First-principles data

Task: estimate the G0W0 from r²SCAN (with r²SCAN's spin-orbit coupling added) result for Ba₃SiO₅ in I4/mcm.
Answer: calculated lowest direct G₀W₀ quasiparticle gap including SOC 5.69 eV and calculated direct QP gap minus fundamental QP gap (G_0W_0, SOC included) 0.03 eV

Task: estimate the G0W0 from r²SCAN (with r²SCAN's spin-orbit coupling added) result for Ge₂SiS₆ in Ibam.
Answer: calculated lowest direct G₀W₀ quasiparticle gap including SOC 3.54 eV and calculated direct QP gap minus fundamental QP gap (G_0W_0, SOC included) 0.26 eV

Task: estimate the G0W0 from r²SCAN (with r²SCAN's spin-orbit coupling added) result for GaTaO₄ in Pnc2.
Answer: calculated lowest direct G₀W₀ quasiparticle gap including SOC 5.62 eV and calculated direct QP gap minus fundamental QP gap (G_0W_0, SOC included) 0.12 eV

Task: estimate the G0W0 from r²SCAN (with r²SCAN's spin-orbit coupling added) result for pyrite-type MgTe₂.
Answer: calculated lowest direct G₀W₀ quasiparticle gap including SOC 2.10 eV and calculated direct QP gap minus fundamental QP gap (G_0W_0, SOC included) 0.00 eV

Q: What does G0W0 from r²SCAN (with r²SCAN's spin-orbit coupling added) give for Ga2AlTe3 in C2/m?
A: The calculated lowest direct G₀W₀ quasiparticle gap including SOC is 2.25 eV and the calculated direct QP gap minus fundamental QP gap (G_0W_0, SOC included) is 0.04 eV.

Task: estimate the G0W0 from r²SCAN (with r²SCAN's spin-orbit coupling added) result for Ti₂SnO₅ in P2₁/m.
Answer: calculated lowest direct G₀W₀ quasiparticle gap including SOC 3.90 eV and calculated direct QP gap minus fundamental QP gap (G_0W_0, SOC included) 0.62 eV

Q: What does G0W0 from r²SCAN (with r²SCAN's spin-orbit coupling added) give for MgZnSnO₄ in Imma?
A: The calculated lowest direct G₀W₀ quasiparticle gap including SOC is 4.68 eV and the calculated direct QP gap minus fundamental QP gap (G_0W_0, SOC included) is 0.05 eV.

Q: What does G0W0 from r²SCAN (with r²SCAN's spin-orbit coupling added) give for La₃BiO₆ in R3̄?
A: The calculated lowest direct G₀W₀ quasiparticle gap including SOC is 4.20 eV and the calculated direct QP gap minus fundamental QP gap (G_0W_0, SOC included) is 0.06 eV.

Q: What does G0W0 from r²SCAN (with r²SCAN's spin-orbit coupling added) give for AgZn₂GaSe₄ in I4̄2m?
A: The calculated lowest direct G₀W₀ quasiparticle gap including SOC is 1.91 eV and the calculated direct QP gap minus fundamental QP gap (G_0W_0, SOC included) is 0.00 eV.

Task: estimate the G0W0 from r²SCAN (with r²SCAN's spin-orbit coupling added) result for CdInSbTe in R3m.
Answer: calculated lowest direct G₀W₀ quasiparticle gap including SOC 0.57 eV and calculated direct QP gap minus fundamental QP gap (G_0W_0, SOC included) 0.00 eV

Task: estimate the G0W0 from r²SCAN (with r²SCAN's spin-orbit coupling added) result for BaMo3O10 in P21/c.
Answer: calculated lowest direct G₀W₀ quasiparticle gap including SOC 4.25 eV and calculated direct QP gap minus fundamental QP gap (G_0W_0, SOC included) 0.03 eV

Q: What does G0W0 from r²SCAN (with r²SCAN's spin-orbit coupling added) give for Ag₂HgSiTe₄ in I4̄2m?
A: The calculated lowest direct G₀W₀ quasiparticle gap including SOC is 0.43 eV and the calculated direct QP gap minus fundamental QP gap (G_0W_0, SOC included) is 0.00 eV.